Simulation summary

HSE06+BSE run on Lu3AlO6 [Cmc21] finished: refractive index at 589 nm with excitons = 2.015
HSE06+D3 run on W3S2Se2Te2 [P3m1, trigonal], at p = 1 GPa finished: calculated band gap = 1.04 eV
DFT-PBEsol run on VNbWRu3 [P4mm] finished: volume = 14.4 Å³/atom
TASK run on Pb2Ca2Sb2Se [I4/mmm, tetragonal] finished: calculated smallest direct gap = 1.327 eV
DFT-r2SCAN run on Y5CoAu4 [P4/mmm] finished: formation energy = -0.77 eV/atom
SG4 run on Pt4Au3Sn [I4/mmm, tetragonal], in the Pt4Cu3Sn lattice finished: density of states within about 0.2 eV of the Fermi level = 0.329 states/eV per atom
DFT-PBEsol run on MnFe8Pt3Pd4 [P4mm], on the lattice of MnFe8Co3Pd4 finished: density of states within about 0.4 eV of the Fermi level = 0.935 states/eV per atom, spin polarisation near the Fermi level = -29.35 %, shear modulus (Hill average) = 124.8 GPa, Young's modulus (Hill average) = 328.5 GPa, elastic constant C11 = 452.2 GPa, elastic constant C12 = 166.8 GPa
DFT-PBEsol run on Mn2CoPb [F-43m] finished: volume = 14.3 Å³/atom
DFT-PBEsol run on InGa2Al2P5 [I-4m2, tetragonal] finished: hole mass (harmonic mean over directions) = 0.266 m_e, shear modulus (Hill average) = 44.87 GPa, Young's modulus (Hill average) = 113.7 GPa, elastic constant C11 = 150.2 GPa, elastic constant C12 = 32.99 GPa
PET-OMat-S (machine-learned potential) run on NbTi3P2 [I4mm, tetragonal] (remark: without LO-TO splitting) finished: highest zone-center phonon frequency = 400 cm-1
DFT-HSE06 run on cubic niobium carbide, +0.8% (110) biaxial strain finished: density of states within about 0.2 eV of the Fermi level = 0.295 states/eV per atom, mean Fermi velocity = 10.07 10⁵ m/s
DFT-r2SCAN run on AlW4Mo5 [P4/mmm] (remark: doubtful: two programs disagree under PBEsol) finished: refractive index at 589 nm = 3.633, extinction coefficient at 589 nm = 4.123, extinction coefficient at 193 nm = 3.221